DFT results

zinc-blende silicon carbide, Ta_C, charge state +3, off-site Ta (interstitial–vacancy-like), free-carrier scattering neglected, defect concentration 1×10²⁰ cm⁻³ / r2SCAN + T-matrix and Boltzmann transport (remark: this method missed its lab check on dopants that give free carriers; the defect's scattering is probably a little low) / average phonon-defect scattering rate at 2 THz due to force-constant changes only 0.65 ns⁻¹ / average phonon-defect scattering rate at 3 THz due to force-constant changes only 4.1 ns⁻¹ / average phonon-defect scattering rate at 4 THz due to force-constant changes only 19 ns⁻¹ / average phonon-defect scattering rate at 6 THz due to force-constant changes only 320 ns⁻¹ / average phonon-defect scattering rate at 8 THz due to force-constant changes only 210 ns⁻¹ / average phonon-defect scattering rate at 12 THz due to force-constant changes only 220 ns⁻¹